First-principles data

When La<sub>4</sub>CoNi<sub>2</sub> [C2/m, #12] is calculated with r2SCAN meta-GGA, the formation energy per atom is -0.10 eV atom⁻¹.
When Ca<sub>2</sub>Ge<sub>2</sub>Bi [Cmmm, #65] is calculated with r2SCAN+rVV10, the reflectance trough wavelength is 700 nm and the R at the reflectance dip is 34 %.
We ran r2SCAN+rVV10 on ordered Sr<sub>1.5</sub>Ca<sub>0.5</sub>N [C2/m, #12] and found that its C44 is 18.3 GPa, its C55 is 27.8 GPa, its C66 is 13.3 GPa, its C15 is 0.3 GPa, its C25 is -9.8 GPa and its C35 is -16.4 GPa.
When LaIn<sub>2</sub>Sn [P4/mmm, #123] is calculated with r2SCAN meta-GGA, the n(In 5p) per atom summed over filled states is 1.8, the occupied In 5p band centre relative to E<sub>F</sub> is -2.76 eV, the n(Sn 5s) per atom summed over filled states is 1.4, the occupied Sn 5s band centre relative to E<sub>F</sub> is -7.03 eV, the n(Sn 5p) per atom summed over filled states is 2.4 and the occupied Sn 5p band centre relative to E<sub>F</sub> is -2.44 eV.
We ran r2SCAN meta-GGA on La<sub>3</sub>Ru<sub>3</sub>Zn<sub>8</sub> [Immm, #71] and found that its absorption cross section per unit volume of a small sphere in water from 400 to 700 nm is 18 μm²/μm³ and its absorption cross section per unit volume of a small sphere in water from 700 to 1350 nm is 4.5 μm²/μm³.
We ran r2SCAN+rVV10 on Ag<sub>2</sub>P<sub>2</sub>O<sub>5</sub>F<sub>2</sub> [C2/c, #15] and found that its silver electric field gradient (V<sub>zz</sub>) is 6.87 ×10²¹ V/m², its η of the EFG at Ag is 0.47, its phosphorus electric field gradient (V<sub>zz</sub>) is -8.07 ×10²¹ V/m², its η of the EFG at P is 0.50, its fluorine electric field gradient (V<sub>zz</sub>) is 17.2 ×10²¹ V/m² and its η of the EFG at F is 0.09.
When SrYS<sub>2</sub> [P4/mmm, #123] is calculated with r2SCAN meta-GGA, the mean Bader charge on strontium atoms is 1.43 e, the mean Bader charge on yttrium atoms is 1.80 e and the mean Bader charge on sulfur atoms is -1.61 e.
We ran r2SCAN meta-GGA on Gd<sub>3</sub>AlVS<sub>7</sub> [P6<sub>3</sub>, #173] and found that its gadolinium electric field gradient (V<sub>zz</sub>) is -12.1 ×10²¹ V/m², its η of the EFG at Gd is 0.28, its absolute value of eQV_zz/h at the gadolinium nucleus is 373 MHz, its Gd NQR frequency ν<sub>NQR</sub> (highest line) is 189 MHz, its aluminum electric field gradient (V<sub>zz</sub>) is -0.19 ×10²¹ V/m² and its η of the EFG at Al is 0.08.
We ran r2SCAN meta-GGA on Pt<sub>6</sub>CuSn [Fm-3m, #225] and found that its formation energy per atom is -0.24 eV atom⁻¹.
We ran r2SCAN meta-GGA on YHfN2 [R-3m] and found that its mean atomic volume is 12.9 Å³ per atom.
We ran r2SCAN+U on NaMnCl3 [R-3] and found that its in-plane electron effective mass m*<sub>ab</sub> is 6.0 m_e.
When Ba<sub>2</sub>Ag<sub>3</sub>Sn<sub>5</sub> [P-4m2, #115] is calculated with r2SCAN meta-GGA, the unscreened Drude ħω_p is 3.82 eV, the unscreened plasma energy (minimum over polarisation directions) is 2.14 eV, the lowest plasmon energy is 10.38 eV, the LSPR quality factor −ε′/ε″ (λ = 633 nm) is 0.09, the α<sub>s</sub> (opaque sample) is 40 % and the T<sub>lum</sub> (film thickness 10 nm) is 21 %.
When Ta<sub>5</sub>Rh [Cmmm, #65] is calculated with r2SCAN meta-GGA, the imaginary part of the interband dielectric function at 3 eV is 16 and the imaginary part of the interband dielectric function at 5 eV is 13.
When C<sub>5</sub>H<sub>6</sub>FN<sub>3</sub>O<sub>3</sub> [P2<sub>1</sub>/m, #11] is calculated with r2SCAN+rVV10, the C46 is 0.0 GPa.
When Sc3TaRh4 [P4/mmm] is calculated with r2SCAN meta-GGA, the absorption cross section per unit volume of a small sphere in water from 400 to 700 nm is 19 μm²/μm³ and the absorption cross section per unit volume of a small sphere in water from 700 to 1350 nm is 5.8 μm²/μm³.
When CuF2·2H2O [C2/m] is calculated with r2SCAN+rVV10, the band-gap shift per unit pressure is -52.3 meV/GPa, the computed band-gap deformation potential dE_g/d ln V is 1.73 eV, the computed V(∂E<sub>g</sub>^dir/∂V) is 1.11 eV, the log-log slope of magnetic moment versus volume is 0.07 and the incompressibility K is 33.1 GPa.